First-principles data

compound & case & theory & remark & result \\
\hline
CH3CH adsorbed on Sc/Si-terminated ScSi(010) (axes c < a < b) & - & rev-vdW-DF2 & - & net Bader charge of the adsorbate -1.30 e; work function change upon adsorption at one adsorbate per 1.16 nm² 0.11 eV; harmonic ν_max of the adsorbate 2911 cm^-1 \\
ZnEt2 adsorbed on bare TiN(100) & molecular adsorption, coverage 0.56 nm⁻² & r2SCAN+rVV10 & - & net Bader charge of the adsorbate -0.18 e; change in surface work function due to the adsorbate 0.19 eV \\
Mo(C2H5)F adsorbed on Mo(110) & - & rev-vdW-DF2 & - & net Bader charge of the adsorbate -0.59 e; work function change upon adsorption at one adsorbate per 1.12 nm² -0.51 eV; harmonic ν_max of the adsorbate 2988 cm^-1 \\
ZrCl4 adsorbed on H-terminated Si(111), with one H on each top Si atom & molecular adsorption, coverage 0.87 nm⁻² & r2SCAN+rVV10 & - & net Bader charge of the adsorbate -0.03 e; vacuum level shift upon adsorption 0.31 eV \\
adsorbed CH3O on Si-terminated Mo3Si(110) & - & rev-vdW-DF2 & - & net Bader charge of the adsorbate -0.80 e; work function change upon adsorption at one adsorbate per 1.35 nm² -0.07 eV; harmonic ν_max of the adsorbate 3010 cm^-1 \\
MeCHO adsorbed on bare α-MoO3(010) & molecular adsorption, coverage 0.77 nm⁻² & r2SCAN+rVV10 & at best metastable, as a reacted form is lower in r2SCAN+rVV10 & net Bader charge of the adsorbate 0.04 e; vacuum level shift upon adsorption -0.83 eV \\
tricarbonyl(1,3-cyclohexadiene)ruthenium adsorbed on amorphous SiO2 with 4.1 Si-CH3 per nm² & molecular adsorption, coverage 0.69 nm⁻² & r2SCAN+rVV10 & one small patch, and a learned potential made the glass & net Bader charge of the adsorbate 0.00 e; vacuum level shift upon adsorption -0.08 eV \\
SF6 on a (2×2)-O overlayer at hcp hollows on Ru(0001), θ_O = 1/4 ML & molecular adsorption, coverage 0.99 nm⁻² & r2SCAN+rVV10 & at best metastable, as a reacted form is lower in r2SCAN+rVV10 & net Bader charge of the adsorbate -0.04 e; change in surface work function due to the adsorbate -0.30 eV \\
(1,5-cyclooctadiene)(ethylcyclopentadienyl)iridium adsorbed on Ir(111), with a quarter layer of O in fcc hollows (2×2) & molecular adsorption, coverage 0.98 nm⁻² & r2SCAN+rVV10 & - & net Bader charge of the adsorbate 0.40 e; change in surface work function due to the adsorbate -1.95 eV \\
Al(CH3CH(CH2)CH3)(CH3O) adsorbed at the (110) face of Al3Ta with Al termination & - & rev-vdW-DF2 & - & net Bader charge of the adsorbate -0.30 e; work function change upon adsorption at one adsorbate per 1.4 nm² -0.46 eV; harmonic ν_max of the adsorbate 3024 cm^-1 \\
SiClN(C(CH3)(NCH3))(CH3) adsorbed on Ru/Si-terminated CsCl-type RuSi(110) & - & rev-vdW-DF2 & - & net Bader charge of the adsorbate -0.07 e; work function change upon adsorption at one adsorbate per 0.97 nm² -1.31 eV; harmonic ν_max of the adsorbate 3090 cm^-1 \\
SiH4 adsorbed on Ni/Si-terminated NiSi(111) precovered with 1.3 (Cp) per nm² & 1.54 nm² cell & rev-vdW-DF2 & an adsorbed state may be short-lived & net Bader charge of the adsorbate -0.02 e; ΔΦ (after minus before adsorption) 0.02 eV; harmonic ν_max of the adsorbate 2182 cm^-1 \\